{"compound": "amorphous SiO2 with 4.1 OH per nm²", "system": "surface O atom (bonded to H and Si; donating an H bond to O; level with the surface's top heavy atom; one of 2 alike)", "method": "r²SCAN+rVV10", "remark": "one small patch, and a learned potential made the glass; the surface is metastable, as it has a lower form", "bond length O-H [Å]": 0.98, "bond length O-Si [Å]": 1.59, "hydrogen-bond length from H to its acceptor (donated to O) [Å]": 1.68}
{"compound": "hydroxylated m-HfO2(-111) slab with 2.3 singly coordinated and 2.3 bridge-bonded OH groups per nm² of surface", "system": "O atom (in C2H7OSi; bonded to H and Si, and to Hf of the surface) of the adsorbed product of the step O-SiMe2(NMe2)* + H2O → O-SiMe2(OH)* + HNMe2 (earlier: SiMe2(NMe2)2 binds at O-H and loses NMe2 as HNMe2), surface coverage 0.76 nm⁻²", "method": "r²SCAN+rVV10", "remark": "the product may have lower forms", "bond length O-H [Å]": 0.97, "bond length O-Si [Å]": 1.73, "bond length O-Hf (to the surface) [Å]": 2.26, "height above the adsorbate-free surface's top heavy atom [Å]": 0.4}
{"compound": "hydroxylated α-Al2O3(0001) slab carrying 15.3 bridging OH groups per square nanometer of surface", "system": "O atom (in Cl2HHfO; bonded to H and Hf; accepting an H bond from O) of the adsorbed product of the step O-HfCl3* + H2O → O-HfCl2(OH)* + HCl (earlier: HfCl4 binds at O-H and loses Cl as HCl), surface coverage 0.73 nm⁻²", "method": "r²SCAN+rVV10", "remark": "the product may have lower forms", "bond length O-H [Å]": 0.96, "bond length O-Hf [Å]": 1.97, "hydrogen-bond length from H to its acceptor (accepted from O) [Å]": 2.00, "height above the adsorbate-free surface's top heavy atom [Å]": 2.4}